DFT results

Calculations on a (010)-oriented surface of La2STe2 (space group #36) (film 8.8 angstroms in thickness) with DFT-r2SCAN yield a VBM depth below vacuum of 4.2 eV.
Calculations on a (100)-oriented surface of BeCu2Br4 (space group #121) (film 14.0 angstroms in thickness) with DFT-r2SCAN yield a VBM depth below vacuum of 5.8 eV.